* Zr2Fe3Ga [P63/mmc]: DFT (r2SCAN) net spin moment 0.00 μB per atom
* D8m V₅Si₃: DFT (r2SCAN) net spin moment 0.00 μB per atom
* BaSc₂Te₄ [Pnma]: DFT (r2SCAN) net spin moment 0.00 μB per atom
* Si₂Se [Cmcm]: r2SCAN+rVV10 net spin moment 0.00 μB per atom
* L10 TiGa [P4/mmm]: DFT (r2SCAN) net spin moment 0.00 μB per atom
* Nb₃Fe₈Al [P3m1]: DFT (r2SCAN) (remark: the magnetic order is undecided) net spin moment 1.35 μB per atom
* CaLaI₅ [Cmcm]: r2SCAN+rVV10 net spin moment 0.00 μB per atom
* LiN₃ [C2/m]: r2SCAN+rVV10 net spin moment 0.00 μB per atom